DFT results

H-modified Al(111) (1.2 H nm⁻² added to the bare surface), recoil ejection of AlH from the surface, kick along the outward normal to the group AlH as a whole, which has 9 Al-Al and 2 H-Al bonds to the surface and whose Al lies 0.86 Å below the highest atom, 0.83 nm² cell at 0 K; r²SCAN; mean length of its Al-Al bonds to the surface before the kick: 2.85 angstrom; mean length of its H-Al bonds to the surface before the kick: 1.89 angstrom; Σq_Bader of the group before the kick: -0.66 e; initial Bader charge of the Al recoil atom: 0.32 e; average QTAIM charge of the Al atoms directly bonded to it before the impulse: 0.08 e